Crystal  Space group  Case  Functional  Bismuth Bader net charge at a total defect charge of +1 [e]  Bismuth Bader net charge at a total defect charge of -1 [e]
monoclinic O₂Zr  No. 14  Bi at the Zr position  r2SCAN  2.65  2.04